First-principles data

| compound | space group | system | theory | remark | relative enthalpy ΔH vs. the I4/mmm polymorph [meV atom⁻¹] |
|---|---|---|---|---|---|
| hexagonal mercurous iodide | P6₃mc | under 0.5 GPa | MACE-MPA-0 (machine-learned potential) | doubtful: it includes the strain energy of another functional's geometry | 235.3 |